Calculated properties

1. rhombohedral NbNaTeO₆ in R3, rhombohedral: HSE06 theoretical minimum direct band gap 3.82 eV, theoretical E_gap with SO coupling 3.66 eV
2. PbSn2Te4 in R3m, (0001) surface: r²SCAN+rVV10 surface energy σ 0.19 J/m^2
3. monoclinic PbRaS₂ in P2₁/c, monoclinic, point defect Tl_{Pb}: the study of a defect (r²SCAN, along one configuration coordinate) acceptor emission bandwidth at RT 0.47 eV, Huang-Rhys factor of the defect 33.2
4. B3S4Cl in Cmc21: HSE06 theoretical band gap 3.65 eV
5. Fe2RhBO6 in Pnma: r²SCAN+U average volume per atom 9.7 Å³/atom
6. cubic RhMnTe in F4̄3m, cubic, elements: metals: r2SCAN (remark: another defect is cheaper) lowest antisite pair formation energy 1.61 eV
7. hexagonal Ti₃Mg₅O₈ (0001) surface in P6̄m2, hexagonal: r2SCAN surface energy σ 1.61 J/m^2
8. orthorhombic TiHf₂O₆ (112) surface in P2₁2₁2₁, orthorhombic: r2SCAN surface energy σ 1.16 J/m^2
9. monoclinic Al₄InN₅ (100) surface in P2₁, monoclinic: r2SCAN surface energy σ 2.30 J/m^2
10. triclinic N₄H₁₅CuAl₄F₁₆ in P1, triclinic: r2SCAN magnetization M 0.00 μB/atom
11. chalcopyrite CuBS₂: HSE06+D3 average volume per atom 13.7 Å³/atom
12. γ-trigermanium tetranitride in Fd3̄m, cubic: DD-RSH-CAM with spin-orbit coupling theoretical E_g^dir − E_g (DD-RSH-CAM) 0.05 eV